C1 In2 O1 (space group #160) by r²SCAN → DOS near E$_F$ (about ±0.4 eV) 0.160 states/eV per atom
Ag2 As2 S3 Se2 Te1 (space group #8) by r²SCAN → DOS near E$_F$ (about ±0.4 eV) 0.283 states/eV per atom
Fe1 Ir1 Mn2 (space group #225), neutral Ir-on-Mn antisite, 32-atom cell by PBE → DOS near E$_F$ (about ±0.4 eV) 1.071 states/eV per atom, spin polarization around the Fermi energy 49.49 %, highest spin moment of any atom 2.720 μB
CaHgBi (space group F-43m), Mg substituting for Hg, 1 in 8 by PBEsol → DOS near E$_F$ (about ±0.4 eV) 0.521 states/eV per atom